First-principles data

TiNbN2 (Pmm2)
functional: PET-MAD-S 1.6 (machine-learned potential)
remark: without LO-TO splitting
highest zone-center phonon frequency: 623 cm-1

fluorite-type cobalt disilicide (Fm-3m), -1.5% biaxial strain in (111), no Poisson relaxation
functional: DFT (PBEsol)
remark: without LO-TO splitting
highest zone-center phonon frequency: 368 cm-1